Simulation summary

YSc2InN4(100) slab in I-4m2, no. 119, 9.3 Å thin film by r²SCAN => electron affinity χ 2.47 eV
ordered Hf0.5Zr0.5O2(100) slab in Cmmm, no. 65, 10.2 Å thin film by AM05 (remark: doubtful: it includes the strain energy of another functional's geometry) => surface energy per unit area 1.17 J/m2
CsPbBr2Cl in P4/mmm, no. 123 by GGA-PBE => hole eff. mass (directional harmonic avg.) 0.187 mₑ, highest zone-center phonon frequency of the computed cell 95.55 cm-1
Ba5CaN2Sb2 in I4/mmm by GGA-PBE => V/N 32.0 Å^3/atom